Crystal  Space group  System  Theory  Remark  Result
BiLiSe₂  P4mm, No. 99  -  PBE+D3  doubtful  CBM effective mass 0.13 mₑ
Mn3Co3Ga2N2  Pmmm  -1% biaxial strain in the (100) plane  GGA-PBEsol  -  theoretical electronic band gap 0.00 eV
AgBaIn₂Rh  I4mm, No. 107  -  SevenNet-0 (machine-learned potential)  doubtful: it relaxed to a cell whose proportions differ from the given one's by over 8%  volume per atom 26.7 Å³ per atom
N₂NbTi  P4/mmm, No. 123  biaxially strained by -2.4% in the (001) plane  WC  -  volume per atom 9.7 Å³ per atom
CPb₃  P4̄m2, No. 115  -  BLYP  doubtful: it includes the strain energy of another functional's geometry  formation energy per atom 0.79 eV atom⁻¹
As₁₂CrEr₁₄Sn₂  R3, No. 146  -  GGA-PBE  -  formation energy per atom -1.00 eV atom⁻¹
C₃PbSi₂  P3m1, No. 156  -  optB88-vdW  doubtful: it includes the strain energy of another functional's geometry  formation energy per atom 0.53 eV atom⁻¹
Sn5C4Ge  Imm2  -  GGA-PBEsol  -  D(E) averaged from about 0.2 eV below to about 0.2 eV above E_F 0.089 states/eV per atom
Hg2CdTe3  C2  +1.2% biaxial strain in the (001) plane  HSE06@PBE  -  theoretical minimum vertical band gap 1.264 eV
BaBiHg  P6₃/mmc, No. 194  under 1 GPa pressure  SevenNet-0 (machine-learned potential)  doubtful: it relaxed to a cell whose proportions differ from the given one's by over 8%  volume per atom 35.8 Å³ per atom
SnGeSi2O8  C2  -  DFT-LDA  doubtful: it relaxed to a cell whose proportions differ from the given one's by over 8%  formation energy per atom -2.38 eV atom⁻¹
AsO₈PSb₂  -  isolated sheet  r²SCAN  doubtful  VBM depth below vacuum 6.86 eV
BiLu₂Sb  R3̄m, No. 166  -  PBE+D3  -  volume per atom 28.8 Å³ per atom
Ga4PAs3  P3m1  -  GFN1-xTB (tight binding)  -  volume per atom 23.6 Å³ per atom
CuSn₄  Ccce, No. 68  -  PBE+rVV10L  doubtful: it includes the strain energy of another functional's geometry  formation energy per atom -0.03 eV atom⁻¹
ordered Mg₀.₅Hg₀.₅Se  P3m1, No. 156  -2.25% strain along [11̄00], no Poisson relaxation  GW (G0W0@PBE)  -  theoretical electronic band gap 0.84 eV